HgGa₄As₄S in #160 | MACE-MPA-0 (machine-learned potential) | volume 24.4 Å³ per atom